Mg₂La₂Sb₂N [I4/mmm] by r2SCAN => V/N 24 Å³ per atom
PbSn4SeTe4 [I4mm], +3% biaxial strain in the (100) plane by LAK (remark: doubtful: the gap is so narrow that the bands may be crossed or inverted) => calculated direct band gap 0.428 eV
SrLaRu₂Ge₂ [P4mm] by AM05 => density of states within about 0.2 eV of the Fermi energy 0.739 states/eV per atom
MgWRh₂ [P4/mmm], ε_biax = +4.5% in the (100) plane by WC (remark: without LO-TO splitting) => top zone-centre optical mode 242 cm⁻¹
V₁₀CuAg [C2/m] by PBEsol => bulk modulus K 188 GPa
MgHg3S3Se [R3m], on the lattice of CdHg3S3Se by r2SCAN50+SOC => calculated electronic band gap 2.5 eV
Li₂TlAs [Fm-3m] by MACE-MPA-0 (machine-learned potential) => enthalpy of formation -0.4 eV/atom
ordered CaHf₀.₅Zr₀.₅Sb₂ [P2/m] by HISS (remark: without LO-TO splitting) => top zone-centre optical mode 205 cm⁻¹
CsNa₂YCl₆ [R3] by PBEsol => V/N 29 Å³ per atom
TiIrCdAl [F-43m] by PET-OMat-S (machine-learned potential) => bulk modulus K 153 GPa
NiPd₅ [Cmmm] by HSE06 => density of states within about 0.2 eV of the Fermi energy 0.393 states/eV per atom, spin polarization around the Fermi energy -50.62 %, max. atomic spin moment ms 1.474 μ_B
La₆MoO₁₂ [R-3], under an applied pressure of 4 GPa by PBEsol (remark: without LO-TO splitting) => top zone-centre optical mode 729 cm⁻¹
ScBiSb₂Se₂Te₄ [Pm], ε_biax = +1.5% in the (010) plane by DD-RSH-CAM => calculated electronic band gap 0.9 eV
beta-Ga₂O₃ [C2/m], under an applied pressure of 5 GPa by PBEsol => calculated direct band gap 2.452 eV; vs lab value: Ga2O3 (β, C2/m) at ambient pressure: smallest direct gap = 4.9 eV (ARPES)
YNi4In [F-43m] by r2SCAN => enthalpy of formation -0.4 eV/atom
Sc₆Ga₂N [Fm-3m] by r2SCAN => enthalpy of formation -0.9 eV/atom